Computed values

## Ir-Co compound Ir8Co (#139)
r²SCAN results
N(E) within ~0.2 eV of E_F: 0.961 states/eV per atom
isotropic shear modulus μ (Hill approximation): 224.7 GPa
Hill-averaged Young's modulus: 559.6 GPa
C11: 688.3 GPa
C12: 165.8 GPa
C13: 245.0 GPa

## Ta3NbMn2, (110) film, about 9 Å thick ({110} on the underlying cubic axes), with Ti for the outermost Mn
HSE06 results
N(E) within ~0.2 eV of E_F: 0.795 states/eV per atom

## Ti-Pd-Ni-Au compound TiPdNiAu (#119), (100) surface plane, 11.5 Å thick film
PBEsol results
N(E) within ~0.2 eV of E_F: 0.707 states/eV per atom

## MgB2, (10-11) film, about 11 Å thick
MS1 results
N(E) within ~0.2 eV of E_F: 0.254 states/eV per atom

## cobalt diselenide (100) (#12), 8.8 Å thick film
HSE03 results
N(E) within ~0.2 eV of E_F: 0.499 states/eV per atom

## Ti2WRu (P4/mmm), (110) surface, 6.5 Å film
PBEsol results
N(E) within ~0.2 eV of E_F: 1.440 states/eV per atom

## Cu-In compound Cu2In (#63)
BEEF-vdW results
N(E) within ~0.2 eV of E_F: 0.280 states/eV per atom

## Ni3AsS (Pmc21), (110) surface, 9.5 Å film
MS-PBEl results
N(E) within ~0.2 eV of E_F: 0.718 states/eV per atom

## Heusler ScCu2Ga (#225)
HSE06 results
N(E) within ~0.2 eV of E_F: 0.249 states/eV per atom
average Fermi velocity: 7.668 10⁵ m/s

## La-Ga-Al compound LaGaAl3 (#107), (100) surface plane, 6.4 Å thick film
WC results
N(E) within ~0.2 eV of E_F: 0.348 states/eV per atom

## MgInAl (P4/nmm), (100) surface, 9.3 Å film
r²SCAN results
remark: doubtful
N(E) within ~0.2 eV of E_F: 0.404 states/eV per atom

## Ru-Ir-Co compound RuIr2Co (#123)
r²SCAN results
N(E) within ~0.2 eV of E_F: 0.889 states/eV per atom
average Fermi velocity: 4.821 10⁵ m/s
DOS spin polarization near E_F: -24.48 %
largest atomic spin magnetic moment: 1.973 Bohr magnetons

## Pd-Sn compound PdSn4 (#125)
PBEsol results
N(E) within ~0.2 eV of E_F: 0.441 states/eV per atom

## Pt4Ni (I4/m)
HSE06 results
remark: doubtful: the run may have ended in a false, metastable or unconverged electronic or spin state
N(E) within ~0.2 eV of E_F: 0.562 states/eV per atom
DOS spin polarization near E_F: -52.89 %
largest atomic spin magnetic moment: 1.047 Bohr magnetons

## PtTe (P63/mmc), (10-10) surface, 3.7 Å film
PBEsol results
N(E) within ~0.2 eV of E_F: 0.348 states/eV per atom

## La-Sc-Ni compound LaSc2Ni (#123), (110) surface plane, 4.6 Å thick film
PBEsol results
N(E) within ~0.2 eV of E_F: 1.164 states/eV per atom

## L12 NbIr3 (311), 7.0 Å thick film
BLYP results
N(E) within ~0.2 eV of E_F: 0.997 states/eV per atom

## yttrium nickel zinc silicide YNiZnSi2 (#119)
LDA results
N(E) within ~0.2 eV of E_F: 0.230 states/eV per atom

## scandium selenide Sc2Se (#62), (100) surface plane, 7.2 Å thick film
LDA results
N(E) within ~0.2 eV of E_F: 1.184 states/eV per atom

## MgAgCu2 (I-4m2), (100) surface, 9.6 Å film
r2SCAN+D4 results
N(E) within ~0.2 eV of E_F: 0.385 states/eV per atom

## ordered ScP0.5As0.5 (11-20) (#194), 5.6 Å thick film
PBEsol results
N(E) within ~0.2 eV of E_F: 0.418 states/eV per atom

## Rb2WF4Cl2 (C2/m)
r²SCAN results
N(E) within ~0.2 eV of E_F: 1.124 states/eV per atom

## Ta-Rh compound Ta4Rh5 (#139)
r²SCAN results
N(E) within ~0.2 eV of E_F: 0.817 states/eV per atom

## titanium hafnium niobium carbide TiHf2NbC4 (#160), (11-20) surface plane, 4.8 Å thick film
HSEsol results
N(E) within ~0.2 eV of E_F: 0.303 states/eV per atom

## Sc5SiTe4 (I4/m), (100) surface, 9.1 Å film
r2SCAN+D3(BJ)-ATM results
N(E) within ~0.2 eV of E_F: 0.594 states/eV per atom

## Hf-V-Au compound HfVAu4 (#123)
PBEsol results
N(E) within ~0.2 eV of E_F: 0.806 states/eV per atom
DOS spin polarization near E_F: 59.28 %
isotropic shear modulus μ (Hill approximation): 46.68 GPa
Hill-averaged Young's modulus: 128.3 GPa
C11: 186.1 GPa
C12: 174.0 GPa

## Ru3GeSi2 (P4/mmm), (110) surface, 4.2 Å film
r²SCAN results
N(E) within ~0.2 eV of E_F: 0.711 states/eV per atom

## Pd-Bi compound Pd2Bi (#189)
HSEsol results
N(E) within ~0.2 eV of E_F: 0.473 states/eV per atom

## Pd-Cu compound PdCu8, (100) thin film, roughly 12 Å in thickness, corresponding to a {110} face of the cubic parent
r²SCAN results
remark: doubtful
N(E) within ~0.2 eV of E_F: 0.320 states/eV per atom

## Zr-Co-Ni-Al compound Zr3CoNi2Al3, (10-10) thin film, about 12 Å thick, orientation given in the ordered crystal's axes, with palladium in place of the outermost nickel
optB88-vdW results
N(E) within ~0.2 eV of E_F: 0.784 states/eV per atom

## Ba2As (Fm-3m), (110) surface, 13.6 Å film
r²SCAN results
N(E) within ~0.2 eV of E_F: 0.719 states/eV per atom

## AgS2 (Fmmm), sheet, 3 layers
r2SCAN+rVV10 results
N(E) within ~0.2 eV of E_F: 0.107 states/eV per atom